Computed values

| Crystal | System | Method | Remark | Result |
|---|---|---|---|---|
| non-crystalline Si3N4 with surface concentrations [NH2] = 4.3 nm⁻² and [NH] = 4.3 nm⁻² | etch step (*N)3SiF + HF(g) + NH3(g) → (*N)2SiF2 + *NH + NH3(g) (HF breaking the Si-N back bond, with NH3 as the proton's relay), Si site, starting coordination 1 F (1.61 Å) + 3 N (1.74, 1.74, 1.75 Å), rupture of the 1.74 Å bond, lateral cell area 1.16 nm² | HSE06-D3(BJ)//r²SCAN+rVV10 | r2SCAN+rVV10 missed its lab check on barriers; a higher saddle may lie on the way; its edge-sharing tetrahedra may be unusually reactive; one patch of a glass that a learned potential made; one site of one small amorphous model; the surface is metastable, as it has a lower form | activation barrier relative to the adsorbed reactants 2.27 eV; transition state energy ETS referenced to the free reactants 0.84 eV; reverse barrier from the adsorbed products 2.13 eV |
| (2×1)-reconstructed Ge(100) surface with each dimer atom capped by a single H | etch step (*Ge)2(*GeH)GeH + HCl(g) → (*Ge)(*GeH)GeHCl + *GeH (HCl breaking the Ge-Ge back bond), cell area 1.28 nm² | HSE06-D3(BJ)//r²SCAN+rVV10 with a ωB97M-V cluster correction | r2SCAN+rVV10 missed its lab check on barriers; a lower path may exist | activation barrier relative to the adsorbed reactants 1.58 eV; transition state energy ETS referenced to the free reactants 1.37 eV; reverse barrier height 1.23 eV; overall Ea (max. rise from any state to a later state) 1.58 eV |
| Si0.5Ge0.5(100)-(2×1) with its dimer atoms each bearing one F | etch step (*Ge)2(*SiF)GeF + HF(g) → (*Ge)(*SiF)GeF2 + *GeH (HF breaking the Ge-Ge back bond), 1.22 nm² supercell | rev-vdW-DF2//r²SCAN+rVV10 | r2SCAN+rVV10 missed its lab check on barriers; one random arrangement of the alloy | activation barrier relative to the adsorbed state 1.61 eV; apparent activation barrier relative to the separated reactants 1.11 eV; activation energy of the reverse reaction 0.98 eV |
| hydroxylated (101) surface of α-cristobalite SiO2, 4.9 OH nm⁻², all single silanols | reaction O-AlCl2* + H2O + H2O → O-AlCl(OH)* + HCl + H2O (co-reactant's ligand exchange; following O-H* + AlCl3 → O-AlCl2* + HCl; the grafted Al is bonded to one O and one OH of the surface), 1.63 nm² supercell | ωB97M-V//r²SCAN+rVV10 | r2SCAN+rVV10 missed its lab check on barriers; a lower path may exist; the saddle covers only part of the step | activation barrier relative to the adsorbed state 1.43 eV; relative energy of the transition state (zero = separated reactants) -0.08 eV; reverse barrier from the adsorbed products 0.47 eV; max(Ej − Ei) over all states i and later states j of the reaction path, including the desorbed state 1.64 eV |
| mono-H-terminated Si(100)-(2×1) (one H bonded to each dimer atom) | etch step (*Si)2(*SiH)SiH + HF(g) → (*Si)2(*SiH)SiF + H2(g) (HF replacing H), 1.18 nm² supercell | r²SCAN+rVV10 | this method missed its lab check on barriers | activation barrier relative to the adsorbed state 1.32 eV; apparent activation barrier relative to the separated reactants 1.09 eV; reverse barrier from the adsorbed products 2.16 eV; largest cumulative energy rise from any state to a later one on the reaction and desorption pathway 1.32 eV |
| Cu(111) at a terrace loading of 4.6 Cl/nm² | etch step *CuCl + *Cl → CuCl2(g) (the Cu is an adatom, and takes Cl from the terrace), 0.88 nm² supercell | r²SCAN+rVV10 | not checked against measurements | kinetic barrier 0.11 eV; reverse barrier from the adsorbed products 0.43 eV |
| amorphous HfO2 with 6.7 OH per nm² | reaction C2H3O2* + H2 → AcOH + H* at a full inhibitor layer of acetic acid (bound by AcOH + OH* → C2H3O2* + H2O; 6.7 per nm²), 1.19 nm² cell | optB88-vdW//r²SCAN+rVV10 | r2SCAN+rVV10 missed its lab check on layers' densities and losses; an approximate top, which may be no true saddle; an unconfirmed saddle; one patch of a glass that a learned potential made | activation energy from the adsorbed state 2.08 eV; ΔETS (vs. separated reactants) 1.95 eV |
| bare Al2O3(0001) (α phase) | reaction NH3 → NH2* + H* (dissociative adsorption), 1.37 nm² supercell | ωB97M-V//r²SCAN+rVV10 | r2SCAN+rVV10 missed its lab check on barriers | activation barrier relative to the adsorbed state 0.98 eV; relative energy of the transition state (zero = separated reactants) -0.79 eV; activation energy of the reverse reaction 0.12 eV |